Computed values

Task: estimate the DD-r2SCAN result for a vacant oxygen site neighboring lutetium substituting for hafnium (VO–LuHf) in monoclinic HfO2 (energetically preferred configuration in each charge state) (remark: not checked against measurements).
Answer: lowest diagonal component of the elastic dipole tensor in its principal axes, for charge state +1 and a Fermi level at the valence band edge (positive if it swells the crystal) 2.3 eV, elastic dipole P_mid (intermediate eigenvalue, positive for outward expansion of the crystal), charge +1, E_F = VBM 5.7 eV and P_1 in the +1 charge state for E_F = E_v (elastic dipole principal values ordered P_1 ≥ P_2 ≥ P_3, positive for dilatation of the crystal) 6.8 eV

Task: estimate the DD-r2SCAN result for oxygen substituting for carbon neighboring germanium substituting for silicon (OC–GeSi) in 4H-SiC (energetically preferred configuration in each charge state) (remark: not checked against measurements).
Answer: lowest diagonal component of the elastic dipole tensor in its principal axes, for charge state +1 and a Fermi level at the valence band edge (positive if it swells the crystal) -1.8 eV, elastic dipole P_mid (intermediate eigenvalue, positive for outward expansion of the crystal), charge +1, E_F = VBM 2.8 eV and P_1 in the +1 charge state for E_F = E_v (elastic dipole principal values ordered P_1 ≥ P_2 ≥ P_3, positive for dilatation of the crystal) 14.9 eV

Q: What does DFT-r2SCAN give for titanium substituting for aluminum neighboring hafnium substituting for aluminum (TiAl–HfAl) in AlN (energetically preferred configuration in each charge state) (remark: the spin is unsure; not checked against measurements)?
A: The lowest diagonal component of the elastic dipole tensor in its principal axes, for charge state -1 and a Fermi level at the valence band edge (positive if it swells the crystal) is 13.3 eV, the elastic dipole P_mid (intermediate eigenvalue, positive for outward expansion of the crystal), charge -1, E_F = VBM is 22.1 eV and the P_1 in the -1 charge state for E_F = E_v (elastic dipole principal values ordered P_1 ≥ P_2 ≥ P_3, positive for dilatation of the crystal) is 28.6 eV.

Task: estimate the DFT-HSE06 result for zirconium substituting for aluminum neighboring lanthanum substituting for aluminum (ZrAl–LaAl) in alpha-Al2O3 (space group R-3c) (energetically preferred configuration in each charge state) (remark: not checked against measurements).
Answer: lowest diagonal component of the elastic dipole tensor in its principal axes, for charge state +1 and a Fermi level at the valence band edge (positive if it swells the crystal) 38.2 eV, elastic dipole P_mid (intermediate eigenvalue, positive for outward expansion of the crystal), charge +1, E_F = VBM 50.4 eV and P_1 in the +1 charge state for E_F = E_v (elastic dipole principal values ordered P_1 ≥ P_2 ≥ P_3, positive for dilatation of the crystal) 50.4 eV